According to LDA, D022 Pd3Nb (I4/mmm) has a bulk modulus of 247 GPa.

According to GGA-PBEsol, NbBa2O4 (I4/mmm) has a bulk modulus of 124 GPa.